formula	symmetry	system	functional	remark	result
HoPdGa4	Cmcm	interstitial hydrogen (H_i)	r²SCAN	4f moments left out	binding energy for single-H insertion -0.59 eV; relaxation volume of one H interstitial 4.3 Å³; ΔM_tot of the cell on adding one H atom 0.00 μ_B
Sc11Ge10	I4/mmm	interstitial hydrogen (H_i)	r²SCAN	-	binding energy for single-H insertion -0.14 eV; relaxation volume of one H interstitial 3.2 Å³; ΔM_tot of the cell on adding one H atom 0.00 μ_B
Pd6CuSn2	P4_2/mnm	interstitial hydrogen (H_i)	r²SCAN	-	binding energy for single-H insertion -0.09 eV; relaxation volume of one H interstitial 3.7 Å³; ΔM_tot of the cell on adding one H atom 0.00 μ_B
Fe8Pt	I4/mmm	interstitial hydrogen (H_i)	r²SCAN	-	binding energy for single-H insertion -0.12 eV; relaxation volume of one H interstitial 2.9 Å³
Gd3Cu3Sb4	I-43d	interstitial hydrogen (H_i)	r²SCAN	may include the filling of a band	binding energy for single-H insertion -1.10 eV
Sr3Y(BO3)3	R-3	interstitial hydrogen (H_i)	r²SCAN	-	binding energy for single-H insertion -2.69 eV; relaxation volume of one H interstitial 6.1 Å³; ΔM_tot of the cell on adding one H atom 1 μ_B
La2Sn3	P-1	interstitial H	r²SCAN	-	binding energy for single-H insertion 0.06 eV; relaxation volume of one H interstitial 3.3 Å³; ΔM_tot of the cell on adding one H atom 0.00 μ_B
Zr3GeN2	P6_3/mmc	interstitial hydrogen (H_i)	r²SCAN	-	binding energy for single-H insertion -0.31 eV; relaxation volume of one H interstitial 2.2 Å³; ΔM_tot of the cell on adding one H atom 0.00 μ_B
Ca2NiPtP2	Pmc2_1	interstitial hydrogen (H_i)	r²SCAN	-	binding energy for single-H insertion -0.14 eV; relaxation volume of one H interstitial 1.3 Å³; ΔM_tot of the cell on adding one H atom 0.00 μ_B
Fe9Co7	Pm-3m	interstitial hydrogen (H_i)	r²SCAN	-	binding energy for single-H insertion -0.64 eV; relaxation volume of one H interstitial 4.1 Å³
SrMgPd	Pnma	interstitial hydrogen (H_i)	r²SCAN	-	binding energy for single-H insertion 0.24 eV; relaxation volume of one H interstitial 6.9 Å³; ΔM_tot of the cell on adding one H atom 0.00 μ_B
MgPd14Sn	P4/mmm	interstitial hydrogen (H_i)	r²SCAN	-	binding energy for single-H insertion 0.13 eV; relaxation volume of one H interstitial 2.5 Å³; ΔM_tot of the cell on adding one H atom 0.00 μ_B
SrInBi2	P4/mmm	interstitial hydrogen (H_i)	r2SCAN+rVV10	-	binding energy for single-H insertion -0.59 eV; relaxation volume of one H interstitial 4.4 Å³; ΔM_tot of the cell on adding one H atom 0.00 μ_B
TmMgGa	P-62m	interstitial hydrogen (H_i)	r²SCAN	4f moments left out	binding energy for single-H insertion -0.06 eV; relaxation volume of one H interstitial 1.6 Å³; ΔM_tot of the cell on adding one H atom 0.00 μ_B
Sc2FeAl8	P4/mmm	interstitial hydrogen (H_i)	r²SCAN	in a cell of 22 atoms	binding energy for single-H insertion -0.14 eV; relaxation volume of one H interstitial 0.4 Å³
Dy2Ir3Al9	Cmcm	interstitial hydrogen (H_i)	r²SCAN	4f moments left out	binding energy for single-H insertion 0.46 eV; relaxation volume of one H interstitial 0.9 Å³; ΔM_tot of the cell on adding one H atom 0.00 μ_B
HfGe	Pnma	interstitial H	r²SCAN	-	binding energy for single-H insertion -0.46 eV; relaxation volume of one H interstitial 1.5 Å³; ΔM_tot of the cell on adding one H atom 0.00 μ_B
EuNiIn5	P4/mmm	interstitial hydrogen (H_i)	r²SCAN	-	binding energy for single-H insertion -0.53 eV; relaxation volume of one H interstitial 5.6 Å³; ΔM_tot of the cell on adding one H atom 0.00 μ_B
ordered TiGe0.5Si1.5	Pmmn	interstitial hydrogen (H_i)	r²SCAN	-	binding energy for single-H insertion -1.10 eV; relaxation volume of one H interstitial 4.2 Å³; ΔM_tot of the cell on adding one H atom 0.00 μ_B
Cu7Zn5	P-1	interstitial H	r²SCAN	-	binding energy for single-H insertion -0.60 eV; relaxation volume of one H interstitial 2.9 Å³; ΔM_tot of the cell on adding one H atom 0.00 μ_B
orthorhombic Gd2Mo3O12	-	interstitial hydrogen (H_i)	r²SCAN	-	binding energy for single-H insertion -0.96 eV; relaxation volume of one H interstitial 1.0 Å³; ΔM_tot of the cell on adding one H atom 1 μ_B
Ba3Nb16O23	Cmmm	interstitial H	r²SCAN	-	binding energy for single-H insertion 0.50 eV; relaxation volume of one H interstitial 1.1 Å³; ΔM_tot of the cell on adding one H atom 0.00 μ_B
MgPt5	Cmmm	interstitial hydrogen (H_i)	r²SCAN	-	binding energy for single-H insertion -0.43 eV; relaxation volume of one H interstitial 4.6 Å³; ΔM_tot of the cell on adding one H atom 0.00 μ_B
MgZn4Te5	P3m1	interstitial H	r2SCAN+rVV10	-	binding energy for single-H insertion -1.79 eV; relaxation volume of one H interstitial 0.7 Å³; ΔM_tot of the cell on adding one H atom 1 μ_B
V4SiC2	Cmcm	interstitial hydrogen (H_i)	r²SCAN	-	binding energy for single-H insertion -0.06 eV; relaxation volume of one H interstitial 2.0 Å³; ΔM_tot of the cell on adding one H atom 0.00 μ_B
TiPd4In3	I4/mmm	interstitial hydrogen (H_i)	r²SCAN	-	binding energy for single-H insertion -0.55 eV; relaxation volume of one H interstitial 4.1 Å³; ΔM_tot of the cell on adding one H atom 0.00 μ_B
Sc2SnSb	Cmcm	interstitial H	r²SCAN	-	binding energy for single-H insertion -0.22 eV; relaxation volume of one H interstitial 2.0 Å³; ΔM_tot of the cell on adding one H atom 0.00 μ_B
AlHf4N3	P6_3/mmc	interstitial hydrogen (H_i)	r²SCAN	-	binding energy for single-H insertion -0.04 eV; relaxation volume of one H interstitial 0.2 Å³; ΔM_tot of the cell on adding one H atom 0.00 μ_B
YHf3N4	P63/mmc	interstitial H	r²SCAN	-	binding energy for single-H insertion -0.18 eV; relaxation volume of one H interstitial 3.7 Å³; ΔM_tot of the cell on adding one H atom 0.00 μ_B
Fe3Pd	Fm-3m	interstitial H	r²SCAN	-	binding energy for single-H insertion -0.45 eV; relaxation volume of one H interstitial 3.1 Å³; ΔM_tot of the cell on adding one H atom -0.47 μ_B; decrease in total magnetic moment on adding one H atom 0.47 μ_B
SrAg2Ga	Pnma	interstitial hydrogen (H_i)	r²SCAN	-	binding energy for single-H insertion -0.01 eV; relaxation volume of one H interstitial 6.9 Å³; ΔM_tot of the cell on adding one H atom 0.00 μ_B
Fe2Pd	Fd-3m	interstitial hydrogen (H_i)	r²SCAN	-	binding energy for single-H insertion -0.28 eV; relaxation volume of one H interstitial 3.9 Å³